Formula & Symmetry & Functional & Voigt-Reuss-Hill Poisson ratio ν$_{VRH}$ & Longitudinal acoustic velocity (polycrystalline average) [km s⁻¹] & Isotropic aggregate V$_S$ [km s⁻¹] & Θ$_D$ (elastic) [K] \\
\hline
Pd$_7$Rh & No. 225 & SG4 & 0.357 & 5.013 & 2.364 & 325.8 \\